DFT results

DFT-PBEsol run on RbScGaF7 (Immm) finished: E_f = -3.21 eV per atom